Compound, System, Functional, Minimum Hirshfeld charge on a single Cl atom [e], Maximum Hirshfeld atomic charge q_max(Cl) [e], q_Hirshfeld(CH group) [e], Hirshfeld charge q of the C atom without C–H bonds [e], Lowest Hirshfeld spin population on a single Cl atom, Maximum Hirshfeld N_α − N_β on one Cl atom
gaseous C2HCl3⁻, "doublet, anion of: trichloroethylene", ωB97X-D3(BJ), -0.56, -0.08, -0.09, -0.14, 0.04, 0.35